Computed values

When In<sub>5</sub>Ga<sub>2</sub>Sb<sub>3</sub>As<sub>4</sub> (space group R3m) (-3.6% [0001] uniaxial strain) is calculated with BEEF-vdW (remark: without LO-TO splitting), the highest-frequency Γ mode without LO–TO splitting is 233 cm^-1.
We ran optPBE-vdW on LiTiRuAs (space group F-43m) and found that its bulk modulus K is 145 GPa.
When stannite-type Cu2HgSnTe4 is calculated with SOGGA, the lowest q = 0 optical phonon frequency ν<sub>opt</sub> (minus sign if imaginary) is 35.63 cm^-1.
When MgO (space group F-43m) is calculated with LAK (remark: doubtful: it includes the strain energy of another functional's geometry), the ΔE relative to the B1 phase is 115.6 meV atom⁻¹.
We ran rigid-ion Morse (force field) on SnGeO<sub>4</sub> (space group Pmmm) (+1.5% [100] uniaxial strain) and found that its elastic strain energy is 2.767 meV atom⁻¹ and its σ (uniaxial, tension positive) is 5.484 GPa.
We ran HSE on Cu<sub>2</sub>In (space group C2/c) (+1.2% (010) biaxial strain) and found that its calculated E<sub>g</sub> is 0.00 eV.
We ran PET-OMat-S (machine-learned potential) on Na<sub>2</sub>SrPbCl<sub>6</sub> (space group R3) and found that its cell volume per atom is 29.7 Å^3/atom.
When RbAsS2 (space group Cc) (+2% biaxial strain in the (010) plane) is calculated with HSE, the calculated E<sub>g</sub> is 2.83 eV.
When TiRu2Al3 (space group P4/mmm) is calculated with rSCAN, the DOS within ~0.2 eV of E<sub>F</sub> is 0.616 states/eV per atom.
When Zn3SSeTe (space group Cm) is calculated with r²SCAN+D3(BJ)-ATM, the static k value is 9.7.
We ran r²SCAN on Li<sub>2</sub>CdSnS<sub>3</sub>Se (space group Cm) (remark: doubtful) and found that its directional harmonic mean hole mass ⟨1/m<sub>h</sub>*⟩⁻¹ is 0.632 m0.
We ran r²SCAN on CaAl<sub>2</sub>Se<sub>4</sub> (space group I-42m) and found that its directional harmonic mean hole mass ⟨1/m<sub>h</sub>*⟩⁻¹ is 1.168 m0.